DFT results

formula; space group; system; functional; remark; result
sodium gallium fluoride (NaGa2F7); P1, no. 1; -; r2SCAN; -; net magnetic moment μ 0.00 μB per atom
Ba(OH)Br·2H2O; P4/nmm, no. 129; -; r2SCAN; -; r2SCAN electronic dielectric constant 2.82
intermetallic Pd2Ag4Au3; C2/m, no. 12; -; r²SCAN+rVV10; -; formation energy -0.10 eV atom⁻¹
lutetium iron silicide (LuFe2Si2); I4/mmm, no. 139; -; r2SCAN; -; average volume per atom 15.0 Å³/atom
intermetallic BaSr2Pt3; P-62m, no. 189; (10-10) facet; r²SCAN+rVV10; -; E_vac − EF 2.70 eV
β-stannous fluoride; P212121, no. 19; -; the study of doping limits (r²SCAN, against HSE06's band edges); -; depth of the n-type pinning level below the bottom of the conduction band 1.83 eV
intermetallic ScSn2; I41/amd, no. 141; -; r2SCAN; -; formation energy -0.47 eV atom⁻¹
TiCuGe2; P4/nmm; (112) surface; r2SCAN; on (112), with the saddle 0.22 eV below the gas; NH3 dissociation barrier starting from the gas-phase molecule at the r2SCAN level 0.00 eV
InGeAsO6; P312, no. 149; -; r2SCAN; -; net magnetic moment μ 0.00 μB per atom
CuKrBr; P4/nmm, no. 129; -; DD-r²SCANH with spin-orbit coupling; -; smallest vertical gap relative to the band gap Eg, both from DD-r2SCANH 0.00 eV
AlB2 (aluminum diboride); P6/mmm, no. 191; -; r2SCAN; -; average volume per atom 8.4 Å³/atom
Cl–Si(O)–Si–Br dimers at +1% strain; -; -; PBE; -; "strain and steric energy penalty 0.96 eV per dimer; IP 5.56 eV"
Si: silicon with 1 N and 2 Si added, structure 9c8300; -; -; r2SCAN; -; E − E_initial -0.48 eV
PaO(PO4); C2/c, no. 15; -; r2SCAN; -; formation energy -3.16 eV atom⁻¹
praseodymium scandium germanide (PrScGe); I4/mmm, no. 139; (001) facet; r2SCAN; -; specific surface energy 0.72 J/m2
magnesium aluminum oxide (Mg6Al2O9); P-31m, no. 162; -; r2SCAN; -; formation energy -3.01 eV atom⁻¹